| compound | space group | case | theory | remark | result |
|---|---|---|---|---|---|
| LaBiAl2O6 | P42/mcm, tetragonal | - | GGA-PBEsol | - | hole mass (harmonic mean over directions) 1.029 m_e |
| HfTiO4 | I-4m2 | +2.4% biaxial strain in the (001) plane, other dimensions held | GGA-PBEsol | - | hole mass (harmonic mean over directions) 2.452 m_e; energy relative to the unstrained cell 19.62 meV/atom; mean in-plane stress, positive in tension 10.20 GPa |
| LaScBr4Cl2 | Pm, monoclinic | uniaxial [001] strain of -1.5% | PW91 | doubtful: the cell may not be fully relaxed | hole mass (harmonic mean over directions) 2.157 m_e |
| Ga2AlPAs2 | P3m1 | -1.5% biaxial strain in the (11-20) plane | DFT-LDA | - | hole mass (harmonic mean over directions) 0.154 m_e; energy relative to the unstrained cell 5.172 meV/atom; mean in-plane stress, positive in tension -2.603 GPa |
| SiGe2N4 | P21/m, monoclinic | +2.25% [001]/[010] shear strain | PBE+D3 | - | hole mass (harmonic mean over directions) 1.317 m_e |
| silver niobium oxide | Pm-3m, cubic | constrained to the NaNbO3 lattice | GGA-PBE | - | hole mass (harmonic mean over directions) 1.620 m_e |
| BiAlO3 | R3m, rhombohedral | +1.5% equibiaxial strain in (0001) | r²SCAN | - | hole mass (harmonic mean over directions) 1.392 m_e; energy relative to the unstrained cell 5.517 meV/atom; mean in-plane stress, positive in tension 5.518 GPa |
| Sr2HfSnO6 | P4/mmm, tetragonal | external pressure of 10 GPa | GLLB-SC | - | hole mass (harmonic mean over directions) 1.521 m_e |
| LaAgTi2O6 | P4/mmm | +3.6% biaxial strain in the (001) plane | GGA-PBEsol | doubtful | hole mass (harmonic mean over directions) 1.926 m_e |
| KMgSb | P4/nmm | -1.5% biaxial strain in the (001) plane | rSCAN | doubtful | hole mass (harmonic mean over directions) 0.538 m_e |
| Ti2N2FBr | Pmm2 | - | PBE+D3(BJ) | doubtful | hole mass (harmonic mean over directions) 0.305 m_e |
| CsRbAu2 | P4/mmm | - | r²SCAN | - | hole mass (harmonic mean over directions) 0.230 m_e |
| YScAl2O6 | P-3m1 | on the lattice of YLuAl2O6 | r²SCAN | - | hole mass (harmonic mean over directions) 1.200 m_e |
| ordered Ge0.5Si0.5C | P-4m2, tetragonal | - | r²SCAN+rVV10 | - | hole mass (harmonic mean over directions) 0.400 m_e |
| K3NbO8 | I-42m, tetragonal | - | vdW-DF-cx | doubtful | hole mass (harmonic mean over directions) 3.709 m_e |
| Zn5HgS3Te3 | P3m1, trigonal | - | r²SCAN | - | hole mass (harmonic mean over directions) 0.276 m_e |